DFT results

With r2SCAN+SOC, we obtain for Ge-site Bi (site 1 of 3) in Ca2Zn3GaGe4 [C222, no. 21] (1 in 12) a density of electronic states g(E) within roughly 0.4 eV on either side of the Fermi level of 0.198 states/eV per atom.
Calculations on neutral Rh on the Sb site in Zr6RhSb2 [P31m, no. 157] (27-atom cell) with r2SCAN+SOC yield a density of electronic states g(E) within roughly 0.4 eV on either side of the Fermi level of 0.835 states/eV per atom.
With DFT (PBEsol), we obtain for neutral Ru on the Hf site (8-fold site) in Hf3Ru4Fe [P4/mmm, no. 123] (32-atom cell) a density of electronic states g(E) within roughly 0.4 eV on either side of the Fermi level of 0.641 states/eV per atom, a spin polarization near EF of -2.76 %, a M_tot per cell of 17.28 μB and a largest single-site spin moment (m_max) of 3.190 μB.
Calculations on Zr3Zn3N [Fd-3m, no. 227] with HSE06 hybrid DFT yield a density of electronic states g(E) within roughly 0.4 eV on either side of the Fermi level of 0.535 states/eV per atom.
Calculations on Cu-site Ag in MgCu2In [P63/mmc, no. 194] (1 in 12) with HSE06 hybrid DFT yield a density of electronic states g(E) within roughly 0.4 eV on either side of the Fermi level of 0.252 states/eV per atom.
Calculations on a neutral S vacancy (next to 2 Mo and 1 W) in WMoSTe3 [Pm] (24-atom cell) with SG4 yield a density of electronic states g(E) within roughly 0.4 eV on either side of the Fermi level of 0.399 states/eV per atom.
Calculations on Ba2GaAl [R3m, no. 160] with HISS yield a density of electronic states g(E) within roughly 0.4 eV on either side of the Fermi level of 0.588 states/eV per atom.
Calculations on a neutral La self-interstitial in LaTa6Sn6 [P6/mmm, no. 191] (26-atom cell) with HSE06 hybrid DFT yield a density of electronic states g(E) within roughly 0.4 eV on either side of the Fermi level of 0.336 states/eV per atom.
Calculations on Te substituting for Se in a sheet of Ta2BSe2 (1 in 14) with DFT (PBEsol) yield a density of electronic states g(E) within roughly 0.4 eV on either side of the Fermi level of 0.372 states/eV per atom.
With SG4, we obtain for Ca4In2O [I41/amd, no. 141] a density of electronic states g(E) within roughly 0.4 eV on either side of the Fermi level of 0.336 states/eV per atom.
With r2SCAN meta-GGA, we obtain for Zr-site Hf in Zr2PdAl3 [R-3m, no. 166] (1 in 8) a density of electronic states g(E) within roughly 0.4 eV on either side of the Fermi level of 0.791 states/eV per atom.
With optB88-vdW, we obtain for Nb-site Ni (12-fold site) in Nb2B3 [Cmcm, no. 63] (12.5% Ni) a density of electronic states g(E) within roughly 0.4 eV on either side of the Fermi level of 0.296 states/eV per atom.